| compound | space group | system | theory | remark | result |
|---|---|---|---|---|---|
| alpha-Al2O3 | R-3c | La on Al's site next to a vacancy of O, in its lowest form at each charge | hybrid DFT (HSE06) | not checked against measurements | change in formation energy at a hydrostatic volume change of -1.5% (charge 0) 345 meV; change in formation energy at a hydrostatic volume change of +1.5% (charge 0) -343 meV; change in formation energy at -2% biaxial strain in the (001) plane (charge 0) 982 meV; change in formation energy at +2% biaxial strain in the (001) plane (charge 0) -967 meV; change in formation energy at -1% strain under uniaxial stress along [100] in the most favourable orientation (charge 0) 165 meV; change in formation energy at +1% strain under uniaxial stress along [100] in the most favourable orientation (charge 0) -176 meV |
| wurtzite aluminum nitride | - | complex formed by interstitial N and Al-site Ga, lowest-energy configuration for each charge state | hybrid DFT (HSE06) | not checked against measurements | change in formation energy at a hydrostatic volume change of -1.5% (charge +3, Fermi level at the valence band top) 333 meV; change in formation energy at a hydrostatic volume change of +1.5% (charge +3, Fermi level at the valence band top) -327 meV; change in formation energy at -2% biaxial strain in the (001) plane (charge +3, Fermi level at the valence band top) 158 meV; change in formation energy at +2% biaxial strain in the (001) plane (charge +3, Fermi level at the valence band top) -201 meV; change in formation energy at -1% strain under uniaxial stress along [100] in the most favourable orientation (charge +3, Fermi level at the valence band top) 9 meV; change in formation energy at +1% strain under uniaxial stress along [100] in the most favourable orientation (charge +3, Fermi level at the valence band top) -35 meV |
| monoclinic hafnium oxide | - | complex formed by Hf-site Y and Hf-site Sn, lowest-energy configuration for each charge state | hybrid DFT (HSE06) | the supercell may bias an open shell's anisotropy; not checked against measurements | change in formation energy at a hydrostatic volume change of -1.5% (charge +1, Fermi level at the valence band top) 185 meV; change in formation energy at a hydrostatic volume change of +1.5% (charge +1, Fermi level at the valence band top) -205 meV; change in formation energy at -2% biaxial strain in the (001) plane (charge +1, Fermi level at the valence band top) 102 meV; change in formation energy at +2% biaxial strain in the (001) plane (charge +1, Fermi level at the valence band top) -242 meV; change in formation energy at -1% strain under uniaxial stress along [100] (charge +1, Fermi level at the valence band top) 20 meV; change in formation energy at +1% strain under uniaxial stress along [100] (charge +1, Fermi level at the valence band top) -31 meV |
| diamond cubic Si | Fd-3m | Pt on Si's site next to interstitial F, in its lowest form at each charge | hybrid DFT (HSE06) | a charge isn't stable at this strain | change in formation energy at a hydrostatic volume change of -1.5% (charge 0) 105 meV; change in formation energy at -2% biaxial strain in the (001) plane in the most favourable orientation (charge 0) -40 meV; change in formation energy at -1% strain under uniaxial stress along [110] in the most favourable orientation (charge 0) -12 meV |
| zinc-blende gallium arsenide | - | complex formed by As-site Se and Ga-site Cu, lowest-energy configuration for each charge state | hybrid DFT (HSE06) | - | change in formation energy at a hydrostatic volume change of -1.5% (charge 0) -19 meV; change in formation energy at a hydrostatic volume change of +1.5% (charge 0) 16 meV; change in formation energy at -2% biaxial strain in the (001) plane in the most favourable orientation (charge 0) -115 meV; change in formation energy at +2% biaxial strain in the (001) plane in the most favourable orientation (charge 0) -56 meV; change in formation energy at -1% strain under uniaxial stress along [110] in the most favourable orientation (charge 0) -58 meV; change in formation energy at +1% strain under uniaxial stress along [110] in the most favourable orientation (charge 0) -22 meV |
| cubic yttrium oxide | No. 206 | complex formed by a missing O atom and Y-site Al, lowest-energy configuration for each charge state | hybrid DFT (HSE06) | not checked against measurements | change in formation energy at a hydrostatic volume change of -1.5% (charge +2, Fermi level at the valence band top) -174 meV; change in formation energy at a hydrostatic volume change of +1.5% (charge +2, Fermi level at the valence band top) 157 meV; change in formation energy at -2% biaxial strain in the (001) plane in the most favourable orientation (charge +2, Fermi level at the valence band top) -220 meV; change in formation energy at +2% biaxial strain in the (001) plane in the most favourable orientation (charge +2, Fermi level at the valence band top) 287 meV; change in formation energy at -1% strain under uniaxial stress along [110] in the most favourable orientation (charge +2, Fermi level at the valence band top) -88 meV; change in formation energy at +1% strain under uniaxial stress along [110] in the most favourable orientation (charge +2, Fermi level at the valence band top) 14 meV |
| hexagonal gallium nitride | - | complex formed by a missing N atom and Ga-site Be, lowest-energy configuration for each charge state | hybrid DFT (HSE06) | not checked against measurements | change in formation energy at a hydrostatic volume change of -1.5% (charge 0) -162 meV; change in formation energy at a hydrostatic volume change of +1.5% (charge 0) 143 meV; change in formation energy at -2% biaxial strain in the (001) plane (charge 0) -624 meV; change in formation energy at +2% biaxial strain in the (001) plane (charge 0) 477 meV; change in formation energy at -1% strain under uniaxial stress along [100] in the most favourable orientation (charge 0) -98 meV; change in formation energy at +1% strain under uniaxial stress along [100] in the most favourable orientation (charge 0) 89 meV |
| zinc-blende indium phosphide | - | interstitial In, lowest-energy configuration for each charge state | hybrid DFT (HSE06) | - | change in formation energy at a hydrostatic volume change of -1.5% (charge +2, Fermi level at the valence band top) 210 meV; change in formation energy at a hydrostatic volume change of +1.5% (charge +2, Fermi level at the valence band top) -202 meV; change in formation energy at -2% biaxial strain in the (001) plane (charge +2, Fermi level at the valence band top) 403 meV; change in formation energy at +2% biaxial strain in the (001) plane (charge +2, Fermi level at the valence band top) -2 meV; change in formation energy at -1% strain under uniaxial stress along [110] (charge +2, Fermi level at the valence band top) 165 meV; change in formation energy at +1% strain under uniaxial stress along [110] (charge +2, Fermi level at the valence band top) 0 meV |
| zinc-blende GaSb | F-43m | vacancy of Sb next to interstitial H, in its lowest form at each charge | hybrid DFT (HSE06) | not checked against measurements | change in formation energy at a hydrostatic volume change of -1.5% (charge +2, Fermi level at the valence band top) 90 meV; change in formation energy at a hydrostatic volume change of +1.5% (charge +2, Fermi level at the valence band top) -96 meV; change in formation energy at +2% biaxial strain in the (001) plane in the most favourable orientation (charge +2, Fermi level at the valence band top) 101 meV; change in formation energy at -1% strain under uniaxial stress along [110] in the most favourable orientation (charge +2, Fermi level at the valence band top) 147 meV; change in formation energy at +1% strain under uniaxial stress along [110] in the most favourable orientation (charge +2, Fermi level at the valence band top) 23 meV |
| rutile tin dioxide | No. 136 | Sn-site Ca, lowest-energy configuration for each charge state | hybrid DFT (HSE06) | the supercell may bias an open shell's anisotropy; not checked against measurements | change in formation energy at a hydrostatic volume change of -1.5% (charge 0) 248 meV; change in formation energy at a hydrostatic volume change of +1.5% (charge 0) -248 meV; change in formation energy at -2% biaxial strain in the (001) plane (charge 0) 410 meV; change in formation energy at +2% biaxial strain in the (001) plane (charge 0) -396 meV; change in formation energy at -1% strain under uniaxial stress along [100] (charge 0) 38 meV; change in formation energy at +1% strain under uniaxial stress along [100] (charge 0) -45 meV |
| ordered Hf₀.₅Zr₀.₅O₂ | No. 7 | complex formed by Hf-site Y and O-site F, alloy with ordered site occupancies, energetically preferred defect structure taken separately for each charge | hybrid DFT (HSE06) | not checked against measurements | change in formation energy at a hydrostatic volume change of -1.5% (charge -2, Fermi level at the valence band top) 239 meV; change in formation energy at a hydrostatic volume change of +1.5% (charge -2, Fermi level at the valence band top) -228 meV; change in formation energy at -2% biaxial strain in the (001) plane (charge -2, Fermi level at the valence band top) 184 meV; change in formation energy at +2% biaxial strain in the (001) plane (charge -2, Fermi level at the valence band top) -284 meV; change in formation energy at -1% strain under uniaxial stress along [100] (charge -2, Fermi level at the valence band top) -14 meV; change in formation energy at +1% strain under uniaxial stress along [100] (charge -2, Fermi level at the valence band top) 10 meV |
| sinoite (disilicon dinitride oxide) | - | complex formed by O-site F and O-site F, lowest-energy configuration for each charge state | hybrid DFT (HSE06) | the pair may not be bound; not checked against measurements | change in formation energy at a hydrostatic volume change of -1.5% (charge +2, Fermi level at the valence band top) -26 meV; change in formation energy at a hydrostatic volume change of +1.5% (charge +2, Fermi level at the valence band top) 0 meV; change in formation energy at -2% biaxial strain in the (001) plane (charge +2, Fermi level at the valence band top) -218 meV; change in formation energy at +2% biaxial strain in the (001) plane (charge +2, Fermi level at the valence band top) -12 meV; change in formation energy at -1% strain under uniaxial stress along [100] (charge +2, Fermi level at the valence band top) -101 meV; change in formation energy at +1% strain under uniaxial stress along [100] (charge +2, Fermi level at the valence band top) 91 meV |
| beta-gallium oxide | No. 12 | complex formed by Ga-site Zn and Ga-site Ca, lowest-energy configuration for each charge state | hybrid DFT (HSE06) | the pair may not be bound; not checked against measurements | change in formation energy at a hydrostatic volume change of -1.5% (charge -2, Fermi level at the valence band top) 280 meV; change in formation energy at a hydrostatic volume change of +1.5% (charge -2, Fermi level at the valence band top) -281 meV; change in formation energy at -2% biaxial strain in the (001) plane (charge -2, Fermi level at the valence band top) 532 meV; change in formation energy at +2% biaxial strain in the (001) plane (charge -2, Fermi level at the valence band top) -770 meV; change in formation energy at -1% strain under uniaxial stress along [100] (charge -2, Fermi level at the valence band top) 61 meV; change in formation energy at +1% strain under uniaxial stress along [100] (charge -2, Fermi level at the valence band top) -65 meV |
| monoclinic zirconia | - | complex formed by Zr-site Ge and Zr-site Ge, lowest-energy configuration for each charge state | hybrid DFT (HSE06) | the supercell may bias an open shell's anisotropy; not checked against measurements | change in formation energy at a hydrostatic volume change of -1.5% (charge +1, Fermi level at the valence band top) -130 meV; change in formation energy at a hydrostatic volume change of +1.5% (charge +1, Fermi level at the valence band top) 66 meV; change in formation energy at -2% biaxial strain in the (001) plane (charge +1, Fermi level at the valence band top) -1000 meV; change in formation energy at +2% biaxial strain in the (001) plane (charge +1, Fermi level at the valence band top) 592 meV; change in formation energy at -1% strain under uniaxial stress along [100] (charge +1, Fermi level at the valence band top) -77 meV; change in formation energy at +1% strain under uniaxial stress along [100] (charge +1, Fermi level at the valence band top) 69 meV |
| rock-salt magnesium oxide | - | complex formed by Mg-site Ti and O-site N, lowest-energy configuration for each charge state | hybrid DFT (HSE06) | the supercell may bias an open shell's anisotropy; not checked against measurements | change in formation energy at a hydrostatic volume change of -1.5% (charge -1, Fermi level at the valence band top) 128 meV; change in formation energy at a hydrostatic volume change of +1.5% (charge -1, Fermi level at the valence band top) -124 meV; change in formation energy at -2% biaxial strain in the (001) plane in the most favourable orientation (charge -1, Fermi level at the valence band top) 154 meV; change in formation energy at +2% biaxial strain in the (001) plane in the most favourable orientation (charge -1, Fermi level at the valence band top) -270 meV; change in formation energy at -1% strain under uniaxial stress along [110] in the most favourable orientation (charge -1, Fermi level at the valence band top) 13 meV; change in formation energy at +1% strain under uniaxial stress along [110] in the most favourable orientation (charge -1, Fermi level at the valence band top) -107 meV |